Simulation summary

Task: estimate the optB88-vdW result for Bi6S4Se2Te3 [Cm] (remark: doubtful: it includes the strain energy of another functional's geometry).
Answer: mixing energy relative to Bi2Se2Te and Bi2S2Te in the R3m structure 4.530 meV/atom